First-principles data

## BaGa2Ge2(10-11) in P-3m1, #164, 10.0 Å film
rev-vdW-DF2 results
remark: doubtful: it includes the strain energy of another functional's geometry
surface energy: 0.5 J m⁻²